DFT results

Crystal, Symmetry, Case, Theory, Average volume per atom [Å³ per atom]
C5H8Te3, C2/c, at 2 GPa, HSE06+D3, 13.1